Computed values

HSE06 on r2SCAN geometries predicts that a Ga atom (bonded to 5 O; 3.48 Å from the defect) at interstitial H (charge -1; as a hydroxyl; nearest metals Ga at 2.3 Å, Ga at 2.5 Å, Ga at 2.7 Å, Ga at 2.8 Å and Ga at 3.0 Å) in Ga2O3 in the amorphous state (remark: such values missed their lab check; a learned potential made the glass; metals trap two of the electrons; includes a lasting rearrangement of the glass) has a quadrupole coupling C_Q of ⁷¹Ga of -12.5 MHz.
HSE06 on r2SCAN geometries predicts that a Ga atom (bonded to 6 O; 3.46 Å from the defect) at an O vacancy holding one H (charge -1; as H on metal; the missing O was bonded to 2 Ga and 1 Zn; nearest metals Zn at 1.8 Å, Ga at 1.9 Å, Ga at 2.1 Å, Zn at 2.7 Å and Ga at 3.4 Å) in a-GaZnO (Ga:Zn = 1:2) (remark: such values missed their lab check; a learned potential made the glass; metals trap two of the electrons, and in HSE06 such forms are almost never as stable as charge +1) has a quadrupole coupling C_Q of ⁷¹Ga of -15.4 MHz.
r2SCAN with semicore states predicts that a Ga atom (bonded to 5 O at 1.87 to 2.10 Å) in amorphous mixed oxide of indium, gallium and zinc in the atomic proportions 2:3:1 (no defects, quench #8) (remark: such values missed their lab check; a learned potential made the glass; the sign means little, as η is near 1) has a quadrupole coupling C_Q of ⁷¹Ga of -15.1 MHz.
LAK on r2SCAN geometries predicts that a Ga atom (bonded to 4 O; 3.80 Å from the defect) at interstitial H (charge -1; as a hydroxyl; nearest metals In at 2.4 Å, In at 2.5 Å, In at 2.5 Å, In at 2.9 Å and Ga at 3.2 Å) in a-InGaO (In:Ga = 2:1) (remark: such values missed their lab check; a learned potential made the glass; it may ionize in a larger cell; metals trap two of the electrons, and in HSE06 such forms are almost never as stable as charge +1; includes a lasting rearrangement of the glass) has a quadrupole coupling C_Q of ⁷¹Ga of 4.1 MHz.